Computed values

Q: What does r²SCAN give for B2 NiAl (Pm-3m)?
A: The resistivity at 300 K of a square wire 8 nm wide in r2SCAN is 15.1 μΩ cm.